Crystal; Space group; Functional; Electron band mass [mₑ]
CuGe12Si16P3; P1; r2SCAN meta-GGA; 0.35
triclinic C11H7Cl3N2O; P-1; r2SCAN+rVV10; 5.30
monoclinic C15H16N2OS; P21; r2SCAN+rVV10; 11.00
rhombohedral ordered Rb0.5Li0.5BeBr3; R-3; r2SCAN+rVV10; 0.39
monoclinic Ag2HfF6; C2/c; r2SCAN meta-GGA; 0.56
hexagonal K2Se2; P-62m; r2SCAN+rVV10; 0.38
orthorhombic LaAlO3; Imma; r2SCAN meta-GGA; 0.66
monoclinic TlMo3O8; C2/m; r2SCAN+U; 2.90
tetragonal Cs2ZnPdCl6; I4/mmm; r2SCAN+rVV10; 1.80
monoclinic Sr3Ce2PuAs6; C2/m; r2SCAN+rVV10; 39.00
monoclinic Ga2UBr8; C2/m; r2SCAN+rVV10; 9.60
tetragonal MgGaRhO4; P4122; r2SCAN meta-GGA; 0.87
orthorhombic ordered Cs0.5Rb0.5PbF3; Amm2; r2SCAN meta-GGA; 0.68
BiBr3; C2/m; r2SCAN+rVV10; 0.73
orthorhombic Sr4TaVO8; Cmmm; r2SCAN+U; 3.00
monoclinic Cu3TiO4; P2/m; r2SCAN+U; 3.10